DFT results

[r2SCAN+D3(BJ)] As2SeSCl2 (Pm) (remark: doubtful: the cell and its end members may not have kept one structure): enthalpy of mixing ΔH_mix from the P21/m end members AsSCl and AsSeCl = 2.656 meV/atom